r2SCAN molecular dynamics gives the recoil ejection of SiF from the surface of siloxane-bridged (0001) face of α-quartz SiO2, starting bare, with an added HF loading of 0.7 per nm² (COM kick to SiF along the outward normal, E_recoil = 23.94 eV, 3 Si-O bonds to slab, group's Si at depth 1.52 Å from topmost atom, A_cell = 1.44 nm², T = 0 K, one run) a largest displacement of any substrate atom when the SiF fragment breaks free of the surface of 1.01 Å.